DFT results

At the rev-vdW-DF2 level, free-standing 2H-MoS2 monolayer with an Cr interstitial inside the layer (remark: the same atoms are lower as another defect; its spin or shape changed in this method; not checked against measurements) shows a binding energy of the free neutral atom to the sheet (positive if bound) of 0.61 eV.